Simulation summary

Task: estimate the r2SCAN+rVV10 result for tricarbonyl(2,3-dimethylbutadiene)ruthenium adsorbed on Si(100)-(2×1), with one OH and one H on each dimer, and every OH on the same side of the row (intact molecule, surface coverage 0.85 nm^-2).
Answer: shortest hydrogen bond (O-H···O, from the surface's H to the acceptor) 2.00 Å and largest change in Ru-C bond length on adsorption 0.015 Å

Task: estimate the scalar-relativistic LDA result for the Si–Sn pair (neutral atoms, isolated) (lowest state found, impact parameter b = 0, vs. E<sub>cm</sub>) (remark: not checked against measurements).
Answer: distance of closest approach (at 1 eV) 1.771 Å, distance of closest approach (at 3 eV) 1.691 Å, distance of closest approach (at 10 eV) 1.521 Å, distance of closest approach (at 30 eV) 1.292 Å, distance of closest approach (at 100 eV) 1.016 Å and distance of closest approach (at 300 eV) 0.788 Å

Task: estimate the transition-state theory on HSE06-D3(BJ)//r2SCAN+rVV10 result for the reaction [C2H5O]* + Hf(NMe2)4 → NMe2* + [C2H5O]Hf(NMe2)3 (Hf(NMe2)4 = tetrakis(dimethylamido)hafnium) at a full inhibitor layer of ethanol (bound by EtOH + OH* → C2H5O* + H2O; 4.7 per nm²) on a-Ta<sub>2</sub>O<sub>5</sub> with a surface OH coverage of 4.7 per nm² (cell footprint 1.27 nm², gas pressure set to 10 Pa) (remark: not checked against measurements; from a constrained structure, not a true saddle; one patch of a glass that a learned potential made; the products lie above the transition state; the slab has a lower form; with estimated vibrations).
Answer: Arrhenius activation energy of the reaction from the adsorbed state (250 °C) 0.98 eV, log10 of the rate constant of the reaction from the adsorbed state in s⁻¹ (250 °C) 3.6 and log10 of the reaction probability per collision (250 °C) -10.4

Task: estimate the RPBE on r2SCAN+rVV10 geometries result for a single Cr adatom on free-standing monolayer h-BN with a six-atom ring vacancy (remark: the same calculation in r2SCAN+rVV10 missed its lab check).
Answer: binding energy (at its deepest site, against the free atom, positive if bound) 4.15 eV and energy relative to an adatom on the pristine sheet (at its deepest site) -4.28 eV

Q: What does LAK on r2SCAN geometries give for an O atom (bonded to 3 In; 3.58 Å from the defect) at an O vacancy holding one H (charge -1; as H on metal; the missing O was bonded to 1 In, 1 Ga and 1 Zn; nearest metals In at 2.2 Å, In at 2.6 Å, Ga at 3.3 Å, Zn at 3.6 Å and Ga at 3.8 Å) in amorphous In-Ga-Zn-O (In:Ga:Zn = 2:1:1) (remark: such values missed their lab check; a learned potential made the glass; it may ionize in a larger cell; metals trap two of the electrons, and in HSE06 such forms are almost never as stable as charge +1; includes a lasting rearrangement of the glass)?
A: The quadrupole coupling C_Q of ¹⁷O is 5.58 MHz.

Task: estimate the PBEsol result for a single Co adatom on Cu(111) with Si in a quarter of its top layer (remark: the same calculation in r2SCAN+rVV10 missed its lab check on metal adatoms; the added element's arrangement is assumed).
Answer: adsorption energy from the free atom (negative if bound) -3.754 eV

Task: estimate the HSE06 + Boltzmann transport with a constant relaxation time result for hexagonal ZrPt<sub>3</sub> (DFT-r2SCAN optimised crystal structure) (remark: the same calculation in r2SCAN missed its lab check on Hall coefficients for a constant mean free path; a component's sign depends on the scattering that is assumed; so anisotropic that a polycrystal's value can lie far from the mean).
Answer: ordinary weak-field Hall coefficient at 295 K (negative if electron-like) (field along a) 20.0 ×10⁻¹⁰ m³/C, ordinary weak-field Hall coefficient at 295 K (negative if electron-like) (field along c) 70.0 ×10⁻¹⁰ m³/C and ordinary weak-field Hall coefficient at 295 K (negative if electron-like) (averaged over directions) 36.7 ×10⁻¹⁰ m³/C

Task: estimate the PBE0-D3(BJ)//ωB97X-D3(BJ) result for the gas-phase ion-pair formation e⁻ + TaF3(NH2) → TaF2(NH2)⁺ + F⁻ + e⁻ (remark: not checked against measurements).
Answer: thermochemical threshold energy at 0 K 9.58 eV